At the RPBE//rev-vdW-DF2 level, MoO2I2* on Si-terminated t-MoSi2(112) (remark: the same calculation in rev-vdW-DF2 missed its lab check; the surface itself rearranges; some starts fell apart, so it may be short-lived) shows an E_ad (negative = bound) of -1.44 eV and an energy of formation from Mo(s), HI(g), H2O(g) and H2(g) of -2.27 eV.
At the ωB97M-V//r2SCAN+rVV10 level, bare m-HfO2(001) with adsorbed ZrCl4 (intact molecule, surface coverage 0.95 nm^-2) (remark: not checked against measurements; partly dissociated, with a bond stretched by over 18%; the surface is metastable, as it has a lower form; a bond of the surface opens) shows an energy of adsorption, negative when adsorption is favorable of -4.65 eV.
According to RPBE//rev-vdW-DF2, SiH3N(CH3)2 adsorbed on Si-terminated Mo3Si(110) (remark: the same calculation in rev-vdW-DF2 missed its lab check) has an E_ad (negative = bound) of -1.10 eV and a formation energy relative to CH4(g), NH3(g), SiH4(g) and H2(g) of 1.03 eV.
According to vdW-DF2, SiMe4 adsorbed on TiN(111), with a full layer of O in the places of the next N (intact molecule, surface coverage 1.08 nm^-2) (remark: not checked against measurements; an idealized termination) has an energy of adsorption, negative when adsorption is favorable of -0.36 eV.
At the rev-vdW-DF2//r2SCAN+rVV10 level, NO adsorbed on amorphous InGaZnO4 with 6.9 OH per nm² (coverage 0.86 per nm², intact) (remark: not checked against measurements; one small patch, and a learned potential made the glass; the surface is metastable, as it has a lower form) shows an energy of adsorption, negative when adsorption is favorable of -0.32 eV.
At the HSE06-D3//r2SCAN+rVV10 level, acetylacetone (enol) adsorbed on Si(111), with one H on each top Si atom (coverage 0.87 per nm², intact) (remark: not checked against measurements; at best metastable, as a reacted form is lower in r2SCAN+rVV10) shows an energy of adsorption, negative when adsorption is favorable of -0.43 eV.
According to ωB97M-V//r2SCAN+rVV10, α-quartz SiO2(0001) (9.7 geminal silanols per nm²) with adsorbed CH2 (intact molecule, surface coverage 0.70 nm^-2) (remark: the same calculation in r2SCAN+rVV10 missed its lab check; at best metastable, as a reacted form is lower in r2SCAN+rVV10) has an energy of adsorption, negative when adsorption is favorable of -1.02 eV.
According to optB88-vdW//rev-vdW-DF2, CH3NH2 adsorbed on Si-terminated C54-TiSi2(111) (remark: the same calculation in rev-vdW-DF2 missed its lab check) has an E_ad (negative = bound) of -0.87 eV and a formation energy (gas-phase references: CH4, NH3, H2) of 0.16 eV.
At the vdW-DF2 level, HfCp(NMe2)3 adsorbed on bare NiAl(110) (intact molecule, surface coverage 1.08 nm^-2) (remark: the same calculation in r2SCAN+rVV10 missed its lab check) shows an energy of adsorption, negative when adsorption is favorable of -0.68 eV.
According to r2SCAN+rVV10, aniline adsorbed on bare GaN(10-10) (intact molecule, surface coverage 1.01 nm^-2) (remark: not checked against measurements) has an energy of adsorption, negative when adsorption is favorable of -2.03 eV.
At the rev-vdW-DF2//r2SCAN+rVV10 level, Ta(NMe2)5 adsorbed on bare bixbyite In2O3(111) (intact molecule, surface coverage 0.56 nm^-2) (remark: not checked against measurements; partly dissociated, with a bond stretched by over 18%) shows an energy of adsorption, negative when adsorption is favorable of -1.46 eV.
According to ωB97M-V//r2SCAN+rVV10, SiH2Cl2 adsorbed on OH-terminated 4H-SiC(0001), with one OH on each top Si atom (intact molecule, surface coverage 1.02 nm^-2) (remark: not checked against measurements; an idealized termination) has an energy of adsorption, negative when adsorption is favorable of -0.36 eV.
At the RPBE//rev-vdW-DF2 level, SiH4 adsorbed on Co/Si-terminated CoSi(100) (remark: the same calculation in rev-vdW-DF2 missed its lab check) shows an E_ad (negative = bound) of -0.51 eV.
According to HSE06-D3//r2SCAN+rVV10, SiMe4 adsorbed on hydroxylated hexagonal La2O3(0001), with 10.0 OH per nm² (intact molecule, surface coverage 0.83 nm^-2) (remark: not checked against measurements; one of several forms of this termination; the surface is metastable, as it has a lower form) has an energy of adsorption, negative when adsorption is favorable of -0.67 eV.
According to rev-vdW-DF2, Zn(C2H5)2 on Cl-precovered Mo(110) (8.0 Cl/nm²) (lateral cell area: 1.12 nm²) (remark: this method missed its lab check on clean surfaces; the layer rearranges into a higher form than its reference, and a lower one may exist) has an E_ad (negative = bound) of -0.55 eV.
According to vdW-DF2, HBr on θ-TaN(0001) capped by one full layer of NH standing in for the next N layer (intact molecule, surface coverage 1.12 nm^-2) (remark: not checked against measurements; an idealized termination; at best metastable, as a reacted form is lower in r2SCAN+rVV10) has an energy of adsorption, negative when adsorption is favorable of -0.27 eV.
At the HSE06-D3//r2SCAN+rVV10 level, AsH3 adsorbed on a free-standing hexagonal BN monolayer (intact molecule, surface coverage 0.74 nm^-2) (remark: not checked against measurements) shows an energy of adsorption, negative when adsorption is favorable of -0.25 eV.
According to r2SCAN+rVV10, NEt3 adsorbed on amorphous Si3N4 with 4.3 NH2 and 4.3 NH per nm² (intact molecule, surface coverage 0.86 nm^-2) (remark: not checked against measurements; one small patch, and a learned potential made the glass; the surface is metastable, as it has a lower form) has an energy of adsorption, negative when adsorption is favorable of -0.68 eV.
At the rev-vdW-DF2 level, Al(CH2CHCH2)(CH3)2(ads) on CoAl(110) with Al/Co termination (remark: this method missed its lab check; a bond is so stretched that an adsorbate may be little more than its pieces; some starts fell apart, so it may be short-lived) shows an E_ad (negative = bound) of -2.70 eV and an E_form (ref. Al(s), CH4(g), H2(g)) of 1.90 eV.
At the HSE06-D3//r2SCAN+rVV10 level, SiMe3Cl adsorbed on amorphous Si2N2O with 1.7 NH2, 3.4 OH and 3.4 NH per nm² (coverage 0.85 per nm², intact) (remark: not checked against measurements; one small patch, and a learned potential made the glass; the surface is metastable, as it has a lower form) shows an energy of adsorption, negative when adsorption is favorable of -0.68 eV.
At the RPBE//rev-vdW-DF2 level, HN(CH3)2 adsorbed on Co/Si-terminated CoSi2(110) (remark: the same calculation in rev-vdW-DF2 missed its lab check) shows an E_ad (negative = bound) of -0.51 eV and a formation energy (gas-phase references: CH4, NH3, H2) of 1.68 eV.
According to HSE06-D3//r2SCAN+rVV10, nitrogen adatom on the clean GaAs (110) surface (adsorbate loading of 0.74 per nm²) (remark: the same calculation in r2SCAN+rVV10 missed its lab check; a bond of the surface opens) has an energy of adsorption, negative when adsorption is favorable of -3.14 eV and an adsorption energy relative to ½ N2 of 1.76 eV.
According to RPBE-D3//r2SCAN+rVV10, SiMe3(NHSiMe3) adsorbed on bare α-Al2O3(0001) (intact molecule, surface coverage 0.73 nm^-2) (remark: not checked against measurements) has an energy of adsorption, negative when adsorption is favorable of -1.90 eV.
At the RPA+rSE@PBEsol//r2SCAN+rVV10 level, TiCl4 on hydroxylated monoclinic ZrO2(-111) with 4.5 bridging OH per nm² (intact molecule, surface coverage 0.75 nm^-2) (remark: not checked against measurements; a bond of the surface opens) shows an energy of adsorption, negative when adsorption is favorable of -2.84 eV.